Computed values

With rev-vdW-DF2, we obtain for the reaction SiHCl3* → SiHCl2* + Cl* on Ni/Si-terminated NiSi(111) precovered with 1.3 iPr-amd per nm² (1.54 nm² cell, iPr-amd: N,N'-diisopropylacetamidinate) (remark: this method missed its lab check on clean surfaces' barriers; a lower path, on which other bonds change too, may exist; the clean surface was searched harder than the layer; the clean surface's cell may differ in width) a change in transition-state energy from the clean surface, with both energies relative to the gas of 0.40 eV.
Calculations on the reaction Si3H8* → SiH3SiH2* + SiH3* on Si-terminated MnP-type RhSi(011) (axes b < a < c) precovered with 10.1 F per nm² (1.58 nm² cell) with RPBE//rev-vdW-DF2 (remark: the layer has a lower arrangement that the search missed; the surface itself rearranges; counts from the reactant's rearranged layer; the top may be too high, as its layer is in a higher form than the reactant's; may include a further rebuilding of the surface; only an estimate, as no saddle converged; it binds differently on the clean surface; the clean surface's value is doubtful) yield a change in transition-state energy from the clean surface, with both energies relative to the gas of 1.17 eV.
With rev-vdW-DF2, we obtain for Ti(CH3)Cl3* → Ti(CH3)Cl2* + Cl* on Al-terminated Al3Ti(110) with 17.1 Al/nm² preadsorbed (1.4 nm² cell) (remark: this method missed its lab check on clean surfaces' barriers; the clean surface was searched harder than the layer; DFT didn't follow the whole path; it binds differently on the clean surface) a change in transition-state energy from the clean surface, with both energies relative to the gas of 1.35 eV.
Calculations on the reaction Mo((CH3)3CN)2(N(CH3)2)2* → Mo(CH3C(CH2)(CH3)N)((CH3)3CN)(N(CH3)2)2* + H* on Si-terminated tetragonal MoSi2(112) precovered with 4.8 H per nm² (1.65 nm² cell) with r2SCAN+rVV10//rev-vdW-DF2 (remark: the same calculation in rev-vdW-DF2 missed its lab check on clean surfaces' barriers; it binds differently on the clean surface) yield a change in transition-state energy from the clean surface, with both energies relative to the gas of 0.24 eV.
With r2SCAN+rVV10//rev-vdW-DF2, we obtain for the reaction H2* → 2 H* on Rh(211) precovered with 2.2 (EtCp) per nm² (1.78 nm² cell) (remark: the same calculation in rev-vdW-DF2 missed its lab check on clean surfaces' barriers; the layer rearranges into a higher form than its reference, and a lower one may exist; the search may have missed a lower arrangement of the layer; the slab's lower magnetic state isn't used; it binds differently on the clean surface; the clean surface's cell may differ in width; the top lies below the separated reactants or products) a change in transition-state energy from the clean surface, with both energies relative to the gas of 0.56 eV.
With optB88-vdW//rev-vdW-DF2, we obtain for the splitting of surface-bound AlCl3 into surface-bound AlCl2 and Cl on the Al/Rh-terminated (110) face of RhAl already carrying 15.8 adsorbed rhodium atoms per square nanometer (1.01 nm² cell) (remark: the same calculation in rev-vdW-DF2 missed its lab check on clean surfaces' barriers; the clean surface's value is doubtful) a change in transition-state energy from the clean surface, with both energies relative to the gas of -0.33 eV.
With RPBE//rev-vdW-DF2, we obtain for the transfer of one hydrogen atom from HCHO* to the surface, leaving HCO*, on Ir(111) initially covered with 1.9 EtCp groups/nm² (1.61 nm² cell) (remark: the saddle is mainly another motion than the bond's breaking; the clean surface's cell may differ in width; the clean surface's value is doubtful) a change in transition-state energy from the clean surface, with both energies relative to the gas of 0.31 eV.
Calculations on the reaction SiH3CH3* → CH3* + SiH3* on Si-terminated CoSi2(111) precovered with 3.4 (EtCp) per nm² (1.49 nm² cell) with r2SCAN+rVV10//rev-vdW-DF2 (remark: the same calculation in rev-vdW-DF2 missed its lab check on clean surfaces' barriers; the layer has a lower arrangement that the search missed; only an estimate, as no saddle converged; the clean surface's cell may differ in width) yield a change in transition-state energy from the clean surface, with both energies relative to the gas of 1.64 eV.
Calculations on AlH(CH3)2* dissociation to AlH(CH3)* and CH3* on Al–Ir-terminated IrAl(110) with an adlayer of 3.9 Al atoms nm⁻² (1.02 nm² cell) with r2SCAN+rVV10//rev-vdW-DF2 (remark: the same calculation in rev-vdW-DF2 missed its lab check on clean surfaces' barriers; the clean surface was searched harder than the layer; the saddle is mainly another motion than the bond's breaking) yield a change in transition-state energy from the clean surface, with both energies relative to the gas of 1.47 eV.
With rev-vdW-DF2, we obtain for the decomposition of surface-bound BH3 to surface-bound BH2 and H on Mo(321) with 3.0 coadsorbed (CH3)3CN per nm² (1.67 nm² cell) (remark: this method missed its lab check on clean surfaces' barriers; the layer has a lower arrangement that the search missed; counts from the reactant's rearranged layer; the search may have missed a lower arrangement of the layer; the clean surface's cell may differ in width) a change in transition-state energy from the clean surface, with both energies relative to the gas of -0.26 eV.
With RPBE//rev-vdW-DF2, we obtain for the reaction Ru(Me-amd)2(CO)2* → Ru(Me-amd)2(CO)* + CO* on Al-terminated RuAl(100) precovered with 14.9 Al per nm² (1.61 nm² cell, Me-amd: N,N'-dimethylacetamidinate) (remark: the saddle has no imaginary mode on a rigid slab; the surface itself rearranges; the layer is metastable; an earlier saddle may be higher; it binds differently on the clean surface) a change in transition-state energy from the clean surface, with both energies relative to the gas of 1.15 eV.
Calculations on the reaction HI* → H* + I* on Ru(0001) precovered with 1.9 (MeCp) per nm² (1.59 nm² cell) with rev-vdW-DF2 (remark: this method missed its lab check on clean surfaces' barriers; the clean surface's value is doubtful; the clean surface's cell may differ in width) yield a change in transition-state energy from the clean surface, with both energies relative to the gas of 0.19 eV.